Compound & Symmetry & Case & Functional & Remark & Electron band mass [m_0] \\
\hline
Ga2AsP & Cm & +2% uniaxial strain along [001] & revPBE+D3 & - & 0.08 \\
ZnSnO$_3$ & R32 & - & r2SCAN+rVV10 & - & 0.21 \\
CuH$_2$AsO$_4$ & Pna2$_1$ & under uniaxial strain of -1.5% in the [010] direction, other dimensions fixed & GGA-PBE & doubtful: the gap is so narrow that the bands may be inverted & 0.53 \\
BeZnS$_2$ & I$\bar{4}$2d & - & GGA-PBE & - & 0.40 \\